Computed values

Within GGA-PBEsol, coherently strained Pb on Mo(100) (remark: the same calculation in r2SCAN+rVV10 missed its lab check on wetting) is found to have an energy per atom to add monolayer 1 from the unstrained bulk metal (negative if it wets) of -1.17 eV, an energy per atom to add monolayer 2 from the unstrained bulk metal of 0.04 eV, a change in surface energy from the first monolayer, against the bulk metal of -1.92 J/m² and an energy per atom to bury the first monolayer under the substrate's top layer of 3.52 eV. coherently strained Zn on V(100) was studied in rev-vdW-DF2 (remark: the same calculation in r2SCAN+rVV10 missed its lab check on wetting), where its energy per atom to add monolayer 1 from the unstrained bulk metal (negative if it wets) equals -0.71 eV, its energy per atom to add monolayer 2 from the unstrained bulk metal equals -0.07 eV, its energy per atom to add monolayer 3 from the unstrained bulk metal equals 0.04 eV, its change in surface energy from the first monolayer, against the bulk metal equals -1.28 J/m², its binding energy per atom of the first monolayer against free atoms (positive if bound) equals 1.81 eV and its energy per atom to bury the first monolayer under the substrate's top layer equals 1.30 eV. Within r²SCAN+rVV10, a pseudomorphic Os overlayer on clean TiN(100) (remark: this method missed its lab check on wetting) is found to have an energy per atom to add monolayer 1 from the unstrained bulk metal (negative if it wets) of 2.41 eV, an energy per atom to add monolayer 2 from the unstrained bulk metal of -0.12 eV, an energy per atom to add monolayer 3 from the unstrained bulk metal of 0.82 eV, a change in surface energy from the first monolayer, against the bulk metal of 4.32 J/m² and a binding energy per atom of the first monolayer against free atoms (positive if bound) of 6.15 eV. Within r²SCAN+rVV10, a pseudomorphic Ru overlayer on fcc Co(100) (remark: this method missed its lab check on wetting) is found to have an energy per atom to add monolayer 1 from the unstrained bulk metal (negative if it wets) of 0.66 eV, an energy per atom to add monolayer 2 from the unstrained bulk metal of 0.62 eV, an energy per atom to add monolayer 3 from the unstrained bulk metal of 0.45 eV, a change in surface energy from the first monolayer, against the bulk metal of 1.71 J/m², a binding energy per atom of the first monolayer against free atoms (positive if bound) of 6.01 eV and an energy per atom to bury the first monolayer under the substrate's top layer of 0.03 eV.